monoclinic HfO2, point defect Na_Hf, net magnetization 2 μB (q = +1), 1 μB (q = 0); DD-r2SCAN (remark: the same atoms are lower as another defect); mass-weighted displacement ΔQ between charge states +1 and 0: 4.92 amu^½ Å; maximum displacement of any atom between the q = +1 and q = 0 geometries: 0.61 angstrom
bare, unpassivated NiSi(010) (space group No. 62, Pnma setting, b shortest), Br atom (bonded to Si of the surface; one of 2 alike) of reacted Br2 (split into 2 × Br (on Si)), θ = 0.89 nm⁻²; r2SCAN ΔSCF on r2SCAN+rVV10 geometries (remark: not checked against measurements; the thin slab distorts; the surface is metastable, as it has a lower form; other products may be lower); change in Br 3d5/2 binding energy from that of Br bonded to Br in Br2 vapour, after adding the surface's pre-adsorption work function: -3.96 eV; initial-state part of the Br 3d5/2 XPS chemical shift relative to bromine bonded to one neighboring bromine in Br2 vapor (work function of the surface before adsorption added): -1.16 eV; final-state contribution to the Br 3d5/2 core-level shift relative to Br bonded to Br in gas-phase Br2 after adding the work function of the adsorbate-free surface: -2.80 eV
a shorted capacitor of wurtzite Al0.67Sc0.33N (0001) between Ti-ended TiN(111) electrodes, 8 cation planes thick, ordered alloy with zigzag chains of the rarer cation, rock-salt TiN strained to fit the film, abrupt single-domain model, with 1/3 N removed for each outermost cation at its top interface, polarized toward the top interface; PBEsol on r2SCAN+rVV10 geometries (remark: not checked against measurements; the electrode is strained by up to 5.6%); electron barrier shift ΔΦ_e at the upper interface (nonstoichiometric minus stoichiometric): -1.11 eV
transfer of one hydrogen atom from adsorbed MoO(NH)(OH) to the Mo/N-terminated β-Mo2N(001) surface to leave adsorbed MoO2(NH); r2SCAN+rVV10//rev-vdW-DF2 (remark: this method puts whole depositions too far uphill); ΔE_rxn (species adsorbed separately): -0.58 eV
process GeCl3(NC4H8)(g) + e⁻ → GeCl3(g) + NC4H8⁺(g, rearranged) + 2e⁻, ligand: pyrrolidino; PBE0-D3(BJ)//ωB97X-D3(BJ) (remark: not checked against measurements); thermochemical reaction threshold ΔE(0 K): 8.17 eV
gas-phase protolysis Co(acac)2 + HCl → Co(acac)Cl + Hacac, Hacac: acetylacetone (enol), acac: acetylacetonate; PBE0-D3(BJ)//ωB97X-D3(BJ) (remark: the same calculation in ωB97M-V missed its lab check on transition metals' reaction enthalpies); molar reaction enthalpy Δ_rH at T = 298 K: 29.6 kJ mol⁻¹
bare Pt(111), full inhibitor layer of acetylacetone (enol) (bound by Hacac → C5H7O2* + ½ H2), 1.67 nm² cell, 2.4 molecules per nm²; r2SCAN+rVV10 (remark: the first product reacted further); widest opening diameter with the most weakly bound molecule removed: 5.1 angstrom; covered area fraction (van der Waals spheres): 0.88; diameter of the largest pinhole in the layer: 1.6 angstrom; mean height of the topmost atoms of the molecules above the surface: 4.2 angstrom
addition channel of the gas-phase RuO4 + NH3 reaction leading to RuO2(NH2O)(OH); transition-state theory with Eckart tunneling on PW6B95-D3(BJ)//ωB97X-D3(BJ) (remark: not checked against measurements; part of the path wasn't followed, so the barrier may be higher; may be far slower at low pressure); log10 of the bimolecular rate constant in cm³/(molecule·s) at 100 °C (high-pressure limit): -24.0; log10 of the bimolecular rate constant in cm³/(molecule·s) at 200 °C (high-pressure limit): -21.6; log10 of the bimolecular rate constant in cm³/(molecule·s) at 300 °C (high-pressure limit): -20.0; log10 of the bimolecular rate constant in cm³/(molecule·s) at 400 °C (high-pressure limit): -18.8